Simulation summary

Nd2PSb in P4/mmm, tetragonal, in the La2PSb lattice by MACE-MPA-0 (machine-learned potential) -> lowest zone-centre optic mode frequency (negative when imaginary) 41.24 cm^-1
Ca2FeO2F2 in I4/mmm, tetragonal by HSE06 hybrid DFT -> lowest zone-centre optic mode frequency (negative when imaginary) 119.5 cm^-1